* the gas-phase reaction MgMeCl → MgCl + Me: a collision-limit estimate on ωB97M-V//PBE0-D3(BJ) (remark: not checked against measurements) log10(k∞,max/s⁻¹) at 200 °C -13.3, log10(k∞,max/s⁻¹) at 300 °C -7.9, log10(k∞,max/s⁻¹) at 400 °C -4.2
* gas-phase reaction [RuCp(CO)2]2 → 2 RuCp(CO)2: a collision-limit estimate on PBE0-D3(BJ) (remark: not checked against measurements) log10(k∞,max/s⁻¹) at 200 °C -2.4, log10(k∞,max/s⁻¹) at 300 °C 1.6, log10(k∞,max/s⁻¹) at 400 °C 4.4
* gas-phase reaction Rh(C5Me5)(cod) → Rh(cod) + C5Me5, cod: 1,5-cyclooctadiene: a collision-limit estimate on PBE0-D3(BJ) (remark: not checked against measurements) log10(k∞,max/s⁻¹) at 200 °C -19.4, log10(k∞,max/s⁻¹) at 300 °C -12.2, log10(k∞,max/s⁻¹) at 400 °C -7.2
* gas-phase reaction InCl2(hfac) → InCl2 + hfac, hfac: hexafluoroacetylacetonato: a collision-limit estimate on PBE0-D3(BJ) (remark: not checked against measurements) log10(k∞,max/s⁻¹) at 200 °C -18.2, log10(k∞,max/s⁻¹) at 300 °C -11.3, log10(k∞,max/s⁻¹) at 400 °C -6.5
* gas-phase reaction WCl5(OMe) → WCl5 + OMe: a collision-limit estimate on ωB97M(2)//PBE0-D3(BJ) (remark: not checked against measurements; spin-orbit coupling is treated only roughly) log10(k∞,max/s⁻¹) at 200 °C -11.8, log10(k∞,max/s⁻¹) at 300 °C -6.5, log10(k∞,max/s⁻¹) at 400 °C -2.8
* gas-phase reaction SeHBr → SeH + Br: a collision-limit estimate on CCSD(T)//PBE0-D3(BJ) (remark: not checked against measurements) log10(k∞,max/s⁻¹) at 200 °C -6.9, log10(k∞,max/s⁻¹) at 300 °C -3.1, log10(k∞,max/s⁻¹) at 400 °C -0.4
* gas-phase reaction In(iBu)Cl2 → InCl2 + iBu: a collision-limit estimate on ωB97M-V//PBE0-D3(BJ) (remark: not checked against measurements) log10(k∞,max/s⁻¹) at 200 °C -8.7, log10(k∞,max/s⁻¹) at 300 °C -3.7, log10(k∞,max/s⁻¹) at 400 °C -0.1
* the gas-phase reaction La(thd)3 → La(thd)2 + thd, thd: 2,2,6,6-tetramethyl-3,5-heptanedionato: a collision-limit estimate on r2SCAN-D4//PBE0-D3(BJ) (remark: not checked against measurements; the functionals disagree widely) log10(k∞,max/s⁻¹) at 200 °C -30.8, log10(k∞,max/s⁻¹) at 300 °C -21.5, log10(k∞,max/s⁻¹) at 400 °C -15.0
* gas-phase reaction Co(MeCp)(chd) → Co(MeCp) + chd, chd: 1,3-cyclohexadiene: a collision-limit estimate on ωB97M(2)//PBE0-D3(BJ) (remark: not checked against measurements; far from the other functionals) log10(k∞,max/s⁻¹) at 200 °C -27.6, log10(k∞,max/s⁻¹) at 300 °C -19.1, log10(k∞,max/s⁻¹) at 400 °C -13.2
* gas-phase reaction InMe2(Me-amd) → InMe2 + Me-amd, Me-amd: N,N'-dimethylacetamidinato: a collision-limit estimate on ωB97M(2)//PBE0-D3(BJ) (remark: not checked against measurements) log10(k∞,max/s⁻¹) at 200 °C -20.3, log10(k∞,max/s⁻¹) at 300 °C -13.2, log10(k∞,max/s⁻¹) at 400 °C -8.3
* gas-phase reaction [InH2(OMe)]2 → 2 InH2(OMe): a collision-limit estimate on ωB97M-V//PBE0-D3(BJ) (remark: not checked against measurements) log10(k∞,max/s⁻¹) at 200 °C -3.8, log10(k∞,max/s⁻¹) at 300 °C 0.2, log10(k∞,max/s⁻¹) at 400 °C 3.0
* gas-phase reaction Rh(allyl)(C2H4)2 → Rh(C2H4)2 + allyl: a collision-limit estimate on r2SCAN-D4//PBE0-D3(BJ) (remark: not checked against measurements) log10(k∞,max/s⁻¹) at 200 °C -8.5, log10(k∞,max/s⁻¹) at 300 °C -3.6, log10(k∞,max/s⁻¹) at 400 °C -0.2
* the gas-phase reaction Mn(iPr-amd)2 → Mn(iPr-amd) + iPr-amd, iPr-amd: N,N'-diisopropylacetamidinato: a collision-limit estimate on r2SCAN-D4//PBE0-D3(BJ) (remark: not checked against measurements) log10(k∞,max/s⁻¹) at 200 °C -20.7, log10(k∞,max/s⁻¹) at 300 °C -13.4, log10(k∞,max/s⁻¹) at 400 °C -8.3
* gas-phase reaction Ni(vtms)(CO)3 → Ni(vtms)(CO)2 + CO, vtms: vinyltrimethylsilane: a collision-limit estimate on CCSD(T)//PBE0-D3(BJ) (remark: not checked against measurements) log10(k∞,max/s⁻¹) at 200 °C 9.4, log10(k∞,max/s⁻¹) at 300 °C 10.9, log10(k∞,max/s⁻¹) at 400 °C 11.9
* gas-phase reaction PH2(NHtBu) → PH2 + NHtBu: a collision-limit estimate on r2SCAN-D4//PBE0-D3(BJ) (remark: not checked against measurements) log10(k∞,max/s⁻¹) at 200 °C -11.2, log10(k∞,max/s⁻¹) at 300 °C -5.9, log10(k∞,max/s⁻¹) at 400 °C -2.2
* gas-phase reaction IrCp(C4H6) → Ir(C4H6) + Cp, C4H6: butadiene: a collision-limit estimate on r2SCAN-D4//PBE0-D3(BJ) (remark: not checked against measurements) log10(k∞,max/s⁻¹) at 200 °C -33.6, log10(k∞,max/s⁻¹) at 300 °C -24.1, log10(k∞,max/s⁻¹) at 400 °C -17.4
* gas-phase reaction RuF3 → RuF2 + F: a collision-limit estimate on r2SCAN-D4//PBE0-D3(BJ) (remark: not checked against measurements; spin-orbit coupling is treated only roughly) log10(k∞,max/s⁻¹) at 200 °C -22.3, log10(k∞,max/s⁻¹) at 300 °C -15.7, log10(k∞,max/s⁻¹) at 400 °C -11.0
* gas-phase reaction Ni(MeCp)(allyl) → Ni(MeCp) + allyl: a collision-limit estimate on PBE0-D3(BJ) (remark: not checked against measurements) log10(k∞,max/s⁻¹) at 200 °C -12.4, log10(k∞,max/s⁻¹) at 300 °C -6.7, log10(k∞,max/s⁻¹) at 400 °C -2.8
* gas-phase reaction InH2Cl → InH2 + Cl: a collision-limit estimate on r2SCAN-D4//PBE0-D3(BJ) (remark: not checked against measurements) log10(k∞,max/s⁻¹) at 200 °C -28.8, log10(k∞,max/s⁻¹) at 300 °C -21.0, log10(k∞,max/s⁻¹) at 400 °C -15.5
* gas-phase reaction CuF2 → CuF + F: a collision-limit estimate on CCSD(T)//PBE0-D3(BJ) (remark: not checked against measurements; a large T1 diagnostic) log10(k∞,max/s⁻¹) at 200 °C -24.2, log10(k∞,max/s⁻¹) at 300 °C -17.1, log10(k∞,max/s⁻¹) at 400 °C -12.1
* gas-phase reaction Si(NMe2)3(NEtMe) → Si(NMe2)2(NEtMe) + NMe2: a collision-limit estimate on r2SCAN-D4//PBE0-D3(BJ) (remark: not checked against measurements) log10(k∞,max/s⁻¹) at 200 °C -20.2, log10(k∞,max/s⁻¹) at 300 °C -13.0, log10(k∞,max/s⁻¹) at 400 °C -8.1
* gas-phase reaction WCl3(OH)3 → WCl2(OH)3 + Cl: a collision-limit estimate on ωB97M(2)//PBE0-D3(BJ) (remark: not checked against measurements) log10(k∞,max/s⁻¹) at 200 °C -9.4, log10(k∞,max/s⁻¹) at 300 °C -4.8, log10(k∞,max/s⁻¹) at 400 °C -1.5
* gas-phase reaction SiCl3(NC4H8) → SiCl3 + NC4H8, NC4H8: pyrrolidino: a collision-limit estimate on ωB97M-V//PBE0-D3(BJ) (remark: not checked against measurements) log10(k∞,max/s⁻¹) at 200 °C -25.6, log10(k∞,max/s⁻¹) at 300 °C -17.7, log10(k∞,max/s⁻¹) at 400 °C -12.1
* the gas-phase reaction SiMe3(CH2SiMe3) → SiMe3 + CH2SiMe3: a collision-limit estimate on CCSD(T)//PBE0-D3(BJ) (remark: not checked against measurements) log10(k∞,max/s⁻¹) at 200 °C -21.6, log10(k∞,max/s⁻¹) at 300 °C -14.2, log10(k∞,max/s⁻¹) at 400 °C -9.1